DFT results

r2SCAN predicts that a vanadium substitutional on Nb in cubic F₆FeNb (Fm3̄m, No. 225) (1 out of 4) has a lattice constant a of 7.977 Å, a mean distance from the doped site to its 6 nearest neighbours of 2.037 Å and a change in volume per atom of -0.638 %.
BEEF-vdW predicts that rhombohedral Cd₃Hg₂SeTe₄ (112̄0) (R3m, No. 160) (6.8 Å thick) has an electron affinity of 4.29 eV.
HSE06 gives ScBiS3 (P21/m) a calculated band gap of 1.91 eV.
r2SCAN gives the (001) surface of In2Sn (C2/m) (19.5 Å film) a mean distance to the nearest neighbour of 3.146 Å, a distance between the film's outermost nuclei of 17.76 Å and a shortest distance between two atoms of 3.002 Å.
PBEsol predicts that cubic FeGaRhRu (F4̄3m, No. 216) has a density of states within about 0.2 eV of the Fermi level of 0.556 states/eV per atom, a mean Fermi velocity of 3.284 10⁵ m/s, a spin polarisation near the Fermi level of 70.17 %, a shear modulus (Hill average) of 105.7 GPa, a Young's modulus (Hill average) of 275.5 GPa and an elastic constant C11 of 333.8 GPa.
LDA gives a slab model of the (112̄0) surface of Al₂LaY₄ (~8 Å thick, indexed on the ordered crystal's axes, outermost Al replaced by In) a calculated band gap of 0.00 eV.
PBEsol predicts that tetragonal Ag₄Zr (I4/m, No. 87) has a volume of 17.4 Å³ per atom.
r²SCAN+rVV10 gives a Zn substitutional on Cr (Zn(Cr)) in rhombohedral CrH₆Na₃ (R3̄, No. 148) (1 out of 7) a substitution energy of 2.85 eV.